With PBEsol, we obtain for NbMoWPt2Si6 (P1) (P1-type order, 100% pairs of dissimilar atoms) a computed Eg of 0.00 eV. With HSE06, we obtain for Hf2RuPdP2 (Ama2) a computed Eg of 1.40 eV. Calculations on SnF4 (stannic fluoride) (C2/c) (at 2 gigapascals) with HSE06+D3 yield a computed Eg of 5.51 eV. Calculations on LaHBrI (P3m1) (in the unit cell of LuHBrI) with HSE06+D3(BJ) yield a computed Eg of 3.22 eV. Calculations on MoWB4 (R3m) with LAK yield a computed Eg of 0.00 eV. Calculations on Cu2CoSe3 (Pmmn) with HSE06 yield a computed Eg of 0.00 eV. With r2SCAN, we obtain for In3Ga3P5As (P3m1) (under uniaxial strain of +2% in the [1-100] direction, other dimensions fixed) a computed Eg of 0.86 eV. With MN15, we obtain for Mo3Se4Te2 (P3m1) (at 3 gigapascals) a computed Eg of 2.10 eV.